Simulation summary

Q: What does r2SCAN give for SrRh2Sn (P63/mmc)?
A: The permittivity at 633 nm (ε1) is -3.3 and the permittivity at 633 nm (ε2) is 11.

Q: What does r2SCAN give for intermetallic YZr₂ (Cmcm)?
A: The permittivity at 633 nm (ε1) is -2.4 and the permittivity at 633 nm (ε2) is 28.

Q: What does r2SCAN give for Y2ScNi (Pnma)?
A: The permittivity at 633 nm (ε1) is 0.05 and the permittivity at 633 nm (ε2) is 17.

Task: estimate the r2SCAN result for Hf₄CuGaC₂ (hafnium copper gallium carbide) (P6̄m2).
Answer: permittivity at 633 nm (ε1) -0.97 and permittivity at 633 nm (ε2) 13

Q: What does r2SCAN give for Ag4Se2F (Cmcm)?
A: The permittivity at 633 nm (ε1) is 3.3 and the permittivity at 633 nm (ε2) is 3.1.

Q: What does r2SCAN give for Y₁₀Sn₄C₃ (yttrium tin carbide) (I4/mmm)?
A: The permittivity at 633 nm (ε1) is 6.9 and the permittivity at 633 nm (ε2) is 16.

Task: estimate the r2SCAN result for Ni₂₀Ga₃B₆ (nickel gallium boride) (Fm3̄m).
Answer: permittivity at 633 nm (ε1) -5.7 and permittivity at 633 nm (ε2) 19

Q: What does r2SCAN give for ordered BaSn₁.₅Ge₀.₅ (Pmm2)?
A: The permittivity at 633 nm (ε1) is 1.8 and the permittivity at 633 nm (ε2) is 13.